First-principles data

We ran r²SCAN on Sr3Ag4Sn7 (C2/m) and found that its orbital-resolved DOS at EF for Sr 4d (eV⁻¹ per Sr atom) is 0.30, its orbital-resolved DOS at EF for Ag 4d (eV⁻¹ per Ag atom) is 0.062, its orbital-resolved DOS at EF for Sn 5s (eV⁻¹ per Sn atom) is 0.068 and its orbital-resolved DOS at EF for Sn 5p (eV⁻¹ per Sn atom) is 0.41.
When Ti2CAs (R3m, rhombohedral) is calculated with r²SCAN, the orbital-resolved DOS at EF for Ti 3d (eV⁻¹ per Ti atom) is 0.91, the orbital-resolved DOS at EF for C 2p (eV⁻¹ per C atom) is 0.11, the orbital-resolved DOS at EF for As 4s (eV⁻¹ per As atom) is 0.013 and the orbital-resolved DOS at EF for As 4p (eV⁻¹ per As atom) is 0.53.